Task: estimate the BLYP result for zinc zirconium tin oxide (Zn2ZrSn3O10) in Cm.
Answer: conduction-band effective mass 0.31 mₑ